At the PBEsol level, trigonal scandium indium aluminum oxide ScInAl2O6 (P-3m1) (uniaxial strain ∥ [11-20]: -2%) shows a volume of 11 Å³ per atom.
According to PBE, tetragonal barium tantalum titanium oxide Ba3TaTi2O9 (P4/mmm) (uniaxial strain ∥ [100]: -3%) has a total magnetic moment per atom of 0.0 μ_B/atom.
At the PET-OMat-S (machine-learned potential) level, hexagonal silver copper nitride AgCuN (P6_3/mmc) shows a volume of 13 Å³ per atom.
At the PBE level, fcc Sc shows a mean density of states in a window of roughly ±0.2 eV centred on E_F of 1.973 states/eV per atom, a mean Fermi velocity ⟨v_F⟩ of 2.602 10⁵ m/s, an arithmetic mean of the Voigt and Reuss shear moduli of 22.58 GPa, a Young's modulus E in the Hill approximation of 59.06 GPa, a second-order elastic constant C11 of 69.49 GPa and a second-order elastic constant C12 of 42.03 GPa. Experimentally, Sc (hexagonal, P63/mmc) has a Young's modulus of 74.4 GPa. Experimentally, Sc (α, P63/mmc) has a shear modulus of 29.7 GPa.